First-principles data

## the gas-phase dissociative electron attachment e⁻ + Pd(OH)(dmap) → Pd(OH) + dmap⁻, dmap: 1-dimethylamino-2-propoxo
B2GP-PLYP-D3(BJ)//ωB97X-D3(BJ) results
remark: not checked against measurements
thermochemical onset at 0 K: 1.47 eV

## a-In-Ga-O (cation ratio In:Ga = 1:5), O atom (bonded to 3 Ga; 3.92 Å from the defect) at interstitial H (charge -1; as H on metal; nearest metals Ga at 1.6 Å, Ga at 2.1 Å, In at 2.9 Å, Ga at 3.0 Å and Ga at 3.0 Å)
LAK on r2SCAN geometries results
remark: such values missed their lab check; a learned potential made the glass; usually not the lowest form at this charge
¹⁷O quadrupolar coupling constant C_Q: 4.45 MHz

## monoclinic hafnium oxide [P2₁/c], Ti_Hf–Nᵢ complex, spin-polarized, total moment 1 μB at charge state 0 and 0 μB at charge state -1
HSE06 + one-dimensional multiphonon theory results
remark: one charge is never the lowest (negative U); depends on where the coupling is taken; such values missed their lab check badly, and real capture can be far faster
direct multiphonon-emission cross section for conduction-band electron capture at room temperature, q = 0: 3.4e-21 cm²
direct multiphonon-emission cross section for conduction-band electron capture at 150 K, q = 0: 2.9e-22 cm²
direct multiphonon-emission cross section for conduction-band electron capture at 450 K, q = 0: 3.1e-20 cm²
direct multiphonon electron capture coefficient at room temperature for the defect in charge state 0: 3.2e-14 cm³/s
thermal activation energy of σ_n near 300 K, electron capture at q = 0: 0.13 eV

## the reaction AlHF2* → AlF2* + H* on Al-terminated NiAl(100)
harmonic transition-state theory on r2SCAN+rVV10//rev-vdW-DF2 results
remark: the same calculation in rev-vdW-DF2 missed its lab check on barriers
decadic logarithm of the forward rate coefficient in s⁻¹ at 200 °C: 7.8
decadic logarithm of the forward rate coefficient in s⁻¹ at 300 °C: 8.7
decadic logarithm of the forward rate coefficient in s⁻¹ at 400 °C: 9.4
lg(k_rev/s⁻¹) at 300 °C, site-normalised, unit coverages: 8.8
log10 of the reactive sticking coefficient at 300 °C: 0.0

## non-crystalline In–Ga–Zn oxide with [In]:[Ga]:[Zn] = 2:3:1, In atom (neighbours O at 2.05, 2.05, 2.14, 2.27 and 2.50 Å; nearest metal Ga at 3.12 Å; 2.28 Å from the defect) at an O vacancy (charge +2; the missing O was bonded to 2 In, 1 Ga and 1 Zn; nearest metals In at 2.3 Å, In at 2.6 Å, Zn at 2.7 Å, Ga at 2.7 Å and In at 3.4 Å)
DFT (r2SCAN) results
remark: not checked against measurements; a learned potential made the glass; without the cell's charged background, about 0.2 eV higher per unit of positive charge; with the core hole its sign may differ
initial-state contribution to the In 1s binding energy shift from the average over In atoms in the defect-free film: 1.04 eV
In 1s BE shift (initial state only, same atom, defective minus pristine): 0.50 eV

## an O vacancy with added H and OH near the interface of Si4O5N2 on Si(001), 0.3 Å into the amorphous Si4O5N2 from interface 1
DFT (r2SCAN) results
remark: one site in one model; a lower structure may be missing; its depth differs with its charge; not checked against measurements
energy of the passivation reaction with H₂ and O₂ molecules as atom reservoirs, Fermi level at the mid-gap of Si, exothermic < 0: -4.14 eV
passivation reaction energy (negative if exothermic) from H2O (Fermi level at mid-gap of Si): -1.66 eV

## a-In-Zn-O (cation ratio In:Zn = 2:1), O atom (bonded to 4 In and 1 Zn; 3.38 Å from the defect) at interstitial H (charge +1; as a hydroxyl; nearest metals Zn at 2.4 Å, Zn at 2.5 Å, In at 2.6 Å, Zn at 2.6 Å and Zn at 3.0 Å)
DFT (r2SCAN) results
remark: such values missed their lab check; a learned potential made the glass; the sign means little, as η is near 1
¹⁷O quadrupolar coupling constant C_Q: -1.05 MHz
electric field gradient asymmetry parameter: 0.91

## reaction Ru(CH2CHCH2)2(cod)* → Ru(CH2CHCH2)(CH2CCH2)(cod)* + H* on Ru(0001) precovered with 10.1 H per nm², 1.59 nm² cell, cod: 1,5-cyclooctadiene
rev-vdW-DF2 results
remark: this method missed its lab check on clean surfaces' barriers; the search may have missed a lower arrangement of the layer; any barrier to entering the layer is left out
TS energy vs. gas-phase reactant: -0.42 eV

## ligand redistribution HfH₂Cl₂(g) + AlH₃(g) → HfH₃Cl(g) + AlH₂Cl(g)
ωB97X-D3(BJ) results
Hf–Cl interatomic distance for the bond that reacts in the first reactant: 2.32 Å
Mayer bond order of the reacting Hf-Cl bond in the first reactant: 1.15
q_Hirshfeld(Hf) in the first reactant: 0.69 e
reacting Al-H bond distance in reactant 2: 1.59 Å
Mayer bond order in reactant 2 of the Al–H bond involved in the reaction: 0.95
aluminum partial charge in reactant 2 (Hirshfeld scheme): 0.49 e

## hydroxyl-terminated MgO(111) slab with 13.1 bridging OH per nm², modified by substituting F for 6.6 OH per nm², removal of one surface atom as MgF2(g), 0.92 nm² surface cell
r2SCAN+rVV10 results
remark: not checked against measurements; an upper bound
lowest-energy removal cost among the sites examined, any ligands taken off the surface: 7.28 eV

## interstitial H near the Si₃N₄/Si(111) interface, depth of 0.6 Å in amorphous Si₃N₄ from interface 1, 1 N neighbor(s) in charge state +1, 1 Si neighbor(s) in charge state -1
hybrid DFT (HSE06) results
remark: one site in one model; its rebonding leaves an atom further out short of a bond
total spin magnetization in charge state 0: 1 Bohr magnetons
shortest bond length of the H atom, to Si, charge state 0: 1.557 Å
intrinsic atomic orbital charge, H atom, q = 0: -0.04 e
Hirshfeld spin population of the most spin-polarized atom, Si, charge state 0: 0.28 Bohr magnetons

## 4H-SiC(0001), with one OH on each top Si atom, band of the Si-O stretch of OH bonded to Si (the lower in wavenumber of 2 such; 8 modes per cell) at the reacting site before the step O-H* + MoO2Cl2 → O-MoO2Cl* + HCl, 1.0 nm² cell
r2SCAN+rVV10 results
remark: an idealized termination
minimum harmonic wavenumber among the band's modes: 840 cm^-1
position of the band's highest-lying mode in the harmonic approximation: 866 cm^-1

## zinc-blende InP [F-43m], Pt on In's site, in its lowest form at each charge
DD-r2SCAN results
remark: the spin is unsure
defect relaxation volume in charge state -1 at E_F = E_VBM: -14.0 Å³
defect relaxation volume in charge state -1 at E_F = E_CBM: -28.1 Å³
lower bound over defect orientations of the formation energy change per unit tensile biaxial strain in the (001) plane, charge -1, Fermi level at VBM: 17 meV/%
upper bound over defect orientations of the formation energy change per unit tensile biaxial strain in the (001) plane, charge -1, Fermi level at VBM: 77 meV/%
strain derivative of the defect formation energy for uniaxial stress along [110] (tensile strain positive), charge state -1, E_F at the VBM, minimum over defect orientations: -25 meV/%
strain coefficient of the formation energy (tension positive) for uniaxial loading along [110] with free lateral relaxation, most positive over orientations, charge -1, Fermi level at E_V: 42 meV/%

## cubic boron nitride, Be_B–V_N complex, charge +1, spin 1/2, about C3v symmetry, nucleus: B with 3 N at 1.49 Å, with the most spin, mean of 3 alike
DD-PBE0 on HSE06 geometries results
¹¹B isotropic HFCC: 14.9 MHz
dipolar hyperfine coupling T of ¹¹B (A∥ = a_iso + 2T): 11.1 MHz
¹¹B nuclear quadrupole coupling eQV_zz/h: 3.47 MHz
net spin within the atom's Voronoi cell: 0.196 electrons

## PF₃ on the Si-terminated RhSi(011) surface (MnP type, axes b < a < c) with a precoverage of 15.2 Si per nm², surface cell area 1.58 nm²
optB88-vdW//rev-vdW-DF2 results
remark: the same calculation in rev-vdW-DF2 missed its lab check on clean surfaces; it binds differently on the clean surface
change in adsorption energy relative to the clean surface (positive = weaker binding): 0.78 eV

## polar orthorhombic (Pca21) Hf₀.₅Zr₀.₅O₂ with Zn on 3.12% of the cation sites and compensating vacancies on 1.56% of the O sites, film orientation (001), biaxial strain 0%, one Zr₁₆Hf₁₅ZnO₆₃ SQS, switching path: uniform, via Pbcm, oxygen through the cation planes
r2SCAN+rVV10 results
remark: this method missed its lab check; real films switch at far lower fields
E_c,int from the path's maximum slope, forward direction: 15.6 MV/cm
backward intrinsic coercive field (maximum-slope estimate from the switching path): 15.6 MV/cm

## amorphous InGaZnO₄ with 6.9 OH/nm², band of the bend of OH bonded to Ga and In (mixed with the Mo-O stretch of O bonded to Ga and Mo; the 2nd highest in wavenumber of 3 such; one mode per cell) at the reacting site after the step O-H* + MoO2Cl2 → O-MoO2Cl* + HCl, cell area 1.2 nm²
r2SCAN+rVV10 results
remark: such values missed their lab check in r2SCAN+rVV10; one small patch, and a learned potential made the glass; the product may have lower forms
harmonic wavenumber: 824 cm^-1
harmonic wavenumber after deuteration (H → D): 592 cm^-1

## Pt(111)/wz-Al₀.₆₇Sc₀.₃₃N(0001)/Pt(111) heterostructure under short-circuit conditions, 8 cation monolayers, zigzag cation ordering, fcc Pt electrodes strained to the film's in-plane lattice, abrupt single-domain, electrode metal of the first plane at the top interface swapped for W, P pointing from the top interface toward the bottom one
TASK on r2SCAN+rVV10 geometries results
remark: not checked against measurements
out-of-plane electric field in the film (negative when opposite to the polarization): 10.1 MV/cm

## amorphous SiO₂ terminated with 2.1 OSiMe3 and 2.1 OH per nm², C atom (in C3H6O2; bonded to 3 H and C) of reacted EtCOOH (turned into C4H9O2 (with CH3 from the slab, on Si)), at a coverage of 0.69/nm²
r2SCAN ΔSCF on r2SCAN+rVV10 geometries results
remark: its lab check passed, but had no case like this; one small patch, and a learned potential made the glass; the surface is metastable, as it has a lower form; other products may be lower
E_B(C 1s) (adsorbate-free surface E_vac = 0, calibrated to one experimental line): 289.72 eV

## gaseous ZnF(acac), name: (acetylacetonato)fluorozinc
binary-encounter-Bethe (BEB) theory on G0W0 levels//ωB97X-D3(BJ) results
remark: not checked against measurements
total EI cross section (70 eV): 17.8 Å²
total EI cross section (100 eV): 18.2 Å²
total EI cross section (200 eV): 15.8 Å²
total EI cross section (500 eV): 10.2 Å²
total EI cross section (1000 eV): 6.45 Å²

## gaseous Al(SiH3), name: (silyl)aluminium
G0W0@ωB97X-D3(BJ)//ωB97X-D3(BJ) results
remark: not checked against measurements
E_B of occupied level 2 (numbered from the HOMO, degenerate levels grouped): 12.0 eV
E_B of occupied level 3 (numbered from the HOMO, degenerate levels grouped): 12.1 eV
E_B of occupied level 4 (numbered from the HOMO, degenerate levels grouped): 17.3 eV

## Pd_6 cluster on a 1T-PtSe₂ monolayer, lowest-energy isomer identified, without surface reaction
DFT-PBEsol results
remark: the same calculation in r2SCAN+rVV10 missed its lab check; rests on an intact structure that is metastable against reacting with the surface
average adatom–adatom binding energy per atom of the cluster, isolated-adatom reference (positive = attractive): 0.37 eV
energy to remove one atom from the cluster as an isolated adatom: 0.54 eV
E/atom above the bulk metal: 1.23 eV
per-atom atomization energy of the supported cluster, to free atoms and the bare surface: 3.21 eV
energy to split into supported clusters of 4 and 2 atoms: 0.83 eV
energy to split into supported clusters of 3 and 3 atoms: 0.80 eV

## a-In-Ga-O (cation ratio In:Ga = 2:1), O atom (bonded to 3 In; 2.70 Å from the defect) at interstitial H (charge -1; as a hydroxyl; nearest metals In at 2.6 Å, In at 2.8 Å, In at 2.8 Å, In at 2.8 Å and Ga at 2.8 Å)
DFT (r2SCAN) results
remark: such values missed their lab check; a learned potential made the glass; metals trap two of the electrons, and in HSE06 such forms are almost never as stable as charge +1; includes a lasting rearrangement of the glass
¹⁷O quadrupolar coupling constant C_Q: 5.52 MHz
electric field gradient asymmetry parameter: 0.55

## non-crystalline In–Ga–Zn oxide with [In]:[Ga]:[Zn] = 5:1:6, O atom (neighbours Zn at 1.96 Å (which has 4 O), In at 2.13 Å (5 O), In at 2.17 Å (6 O), In at 2.22 Å (5 O)), defect-free quenched configuration #7, spectral broadening 1 eV, measured ZnO peak used as the energy calibration standard
r2SCAN with half a core hole results
remark: such values missed their lab check; a learned potential made the glass
E_onset (O K-edge, σ = 0.25 Mb): 531.54 eV
O K-edge XAS centroid (528–548 eV): 538.57 eV
O K-edge NEXAFS peak position (1st of 3): 533.7 eV
photon energy of O K-edge absorption peak 2 of 3: 537.4 eV
O K-edge XANES peak position (peak 3 of 3): 540.4 eV

## a-Ga-Zn-O (cation ratio Ga:Zn = 1:1), O atom (bonded to 3 Ga; 3.50 Å from the defect) at an O vacancy holding one H (charge -1; as H on metal; the missing O was bonded to 1 Ga and 2 Zn; nearest metals Zn at 1.5 Å, Zn at 2.1 Å, Ga at 2.7 Å, Ga at 2.9 Å and Ga at 3.4 Å)
DFT (r2SCAN) results
remark: not checked against measurements; a learned potential made the glass; metals trap two of the electrons; without the cell's charged background, about 0.2 eV higher per unit of positive charge; with the core hole its sign may differ
initial-state contribution to the O 1s binding energy shift from the average over O atoms in the defect-free film: 0.06 eV
O 1s BE shift (initial state only, same atom, defective minus pristine): -0.49 eV

## CO₂* → CO* + O* on Rh(211) with 7.5 × 10¹⁴ O atoms/cm² present beforehand, surface cell area 1.07 nm²
harmonic transition-state theory on optB88-vdW//rev-vdW-DF2 results
remark: the same calculation in rev-vdW-DF2 missed its lab check on clean surfaces' barriers; the barrier may be too high, as the path starts above the reactants' lowest state; the layer rearranges into a higher form than its reference, and a lower one may exist
decadic logarithm of the forward rate coefficient in s⁻¹ at 200 °C: -1.5
decadic logarithm of the forward rate coefficient in s⁻¹ at 300 °C: 0.6
decadic logarithm of the forward rate coefficient in s⁻¹ at 400 °C: 2.1
lg(k_rev/s⁻¹) at 300 °C, site-normalised, unit coverages: 6.9
base-10 logarithm of the reaction probability per incident gas molecule at 300 °C, if not blocked by the layer: -10.9

## zinc-blende SiGe, Coᵢ center, an ordered alloy, charge 0, spin 3/2, about Td symmetry, nucleus: Ge with 4 Si at 2.40 Å, 4.81 Å from the atom with the most spin, mean of 4 alike
r2SCAN on HSE06 geometries results
remark: the isotropic part lacks core polarization
isotropic ⁷³Ge hyperfine constant: -2.86 MHz
anisotropic ⁷³Ge hyperfine coupling constant b (A∥ = a + 2b): -0.07 MHz

## a-Ga-Zn-O (cation ratio Ga:Zn = 5:1), O vacancy holding one H (charge 0; as H on metal; the missing O was bonded to 3 Ga; nearest metals Ga at 1.5 Å, Ga at 2.9 Å, Ga at 3.1 Å, Ga at 3.2 Å and Ga at 3.3 Å)
hybrid DFT (HSE06) results
remark: not checked against measurements; a learned potential made the glass
energy of charge state q minus the mean energy of states q−1 and q+1 (q is never stable when positive): 1.23 eV

## reaction intermediate of NiCl₂ + In(CH₃)₃ → Ni(CH₃)Cl + In(CH₃)₂Cl (ligand exchange, gas phase), triplet, both the breaking and the forming bonds present
ωB97M-V//ωB97X-D3(BJ) results
remark: not checked against measurements
enthalpy relative to the separated reactants at 298 K: -109.0 kJ mol⁻¹

## β-gallium oxide [C2/m], C_O–Sn_Ga complex, charge 0, spin 1/2, on the Ga site with 6 O at a mean 2.00 Å and the O site with 3 Ga at a mean 1.87 Å, about Cs symmetry, nucleus: O with 4 Ga at 1.89 to 2.09 Å, 2.98 Å from the atom with the most spin, mean of 2 alike
hybrid DFT (HSE06) results
remark: this charge is never the stable one
isotropic part of the ¹⁷O hyperfine tensor: -4.34 MHz
¹⁷O anisotropic hfi parameter (A∥ − a)/2: -1.40 MHz
quadrupolar coupling constant χ of oxygen-17: -1.64 MHz
asymmetry parameter η: 0.46
net spin within the atom's Voronoi cell: 0.007 electrons
s contribution to the site's PAW-sphere spin magnetisation: 0.001 electrons

## Cu on the Ta site at the (112̄2) twin boundary in WC-type TaN, areal solute density 1/0.84 nm⁻²
DFT-PBEsol results
remark: not checked against measurements
ΔW_sep per solute atom (Rice-Wang), as-cleaved solute site, negative for embrittlement: 0.18 eV

## 10-cation-layer free-standing (110) slab of NaCl-type AlN (Fm-3m), cell: 2×2, cell area: 46 Å², H₂O uptake: 2 per face per cell
r2SCAN+rVV10 results
remark: not checked against measurements; sensitive to the arrangement of H; the k-mesh can miss a band edge
average ionization potential of the two surfaces: 3.90 eV
electron affinity referenced to the mean vacuum level of the two surfaces: 1.23 eV
calculated electronic band gap (counting any surface states): 2.67 eV